Computed values

hexagonal gallium mononitride (No. 186), Sc_Ga at an a-type edge threading dislocation, Burgers vector 1/3⟨11-20⟩, line along [0001], glide plane (1-100), core structure: 5/7 ring, one defect per 10.4 Å of line by r2SCAN meta-GGA (remark: this method missed its lab check in Si) => defect–dislocation binding energy at E_F = E_V + 1.14 eV, positive for attraction 1.00 eV, defect–dislocation binding energy at E_F = E_V + 1.99 eV, positive for attraction 1.16 eV